Computed values

Fm-3m K₂SnCl₆(100)/Fm-3m PbS(100) stack, lattice match 3
functional: r2SCAN+rVV10 with HSE06 band edges
valence offset (film less substrate): -3.81 eV
conduction offset (film less substrate): -0.555 eV

Pb–AlGaAs₂(001) interface
functional: r2SCAN
interface energy: 0.590 J/m²

Ti2GaGe3 (space group Amm2), (110) surface
functional: r2SCAN
work function: 4.3 eV

Zr3C2Sb (space group P63/mmc)
functional: r2SCAN
energy of formation: -1.0 eV/atom

P6₃/mmc MoTe₂(0001) deposited on F-43m SiC(110), lattice match 3
functional: r2SCAN+rVV10
work of separation: 0.496 J/m²
shortest distance across: 2.99 Å
interface dipole: -0.713 eV

P2₁/c Ba₂Bi₂O₅(100)/R-3m NaLuS₂(10-14) stack
functional: r2SCAN+rVV10 with HSE06 band edges
valence offset (film less substrate): -0.522 eV
conduction offset (film less substrate): -1.04 eV

P-6m2 WN(0001)/R3m MoS₂(0001) interface, lattice match 2
functional: r2SCAN+rVV10 with HSE06 band edges
remark: this method failed a lab check: a barrier's change between two metals on one substrate
electron barrier: 0.713 eV
hole barrier: 0.697 eV

P3₁21 BeF₂(10-11)/Fm-3m NaBr(100) stack
functional: r2SCAN+rVV10 with HSE06 band edges
valence offset (film less substrate): -4.74 eV
conduction offset (film less substrate): 0.984 eV

Pmc2₁ AlInN₂(100) [wurtzite (11-20)] deposited on P-4m2 Si₃Ge(110) [diamond structure (100)]
functional: r2SCAN+rVV10
shortest distance across: 1.74 Å
interface dipole: -0.861 eV

P-4m2 InGaSb₂(100) [zincblende (110)]/Cmcm La₃TaO₇(001) stack
functional: r2SCAN+rVV10 with HSE06 band edges
valence offset (film less substrate): 3.19 eV
conduction offset (film less substrate): -1.63 eV

Rh₂Ge–Si(001) interface
functional: r2SCAN
interface energy: -0.627 J/m²

P6₃/mmc Re(0001) deposited on Pm-3m LaB₆(111)
functional: r2SCAN+rVV10
work of separation: 3.14 J/m²
shortest distance across: 2.04 Å
contact potential: 1.02 eV

Fm-3m Rh(111) deposited on Fd-3m TiW(111) [bcc (111)]
functional: r2SCAN+rVV10
work of separation: 5.87 J/m²
shortest distance across: 2.25 Å
contact potential: 1.96 eV

P4₂/nmc Zn₃P₂(100) deposited on I-42d ZnSnP₂(110)
functional: r2SCAN+rVV10
work of separation: 1.68 J/m²
shortest distance across: 2.30 Å
interface dipole: -0.0220 eV

P213 CoSi(100) on Pnma BaCl2(100)
functional: r2SCAN+rVV10
remark: this method failed a lab check: work of separation
work of separation: 0.668 J/m²

Pm-3m LaSn₃(100)/I4/mmm Ba₄As₂O(001) interface
functional: r2SCAN+rVV10 with HSE06 band edges
remark: this method failed a lab check: a barrier's change between two metals on one substrate
electron barrier: -0.0621 eV
hole barrier: 1.19 eV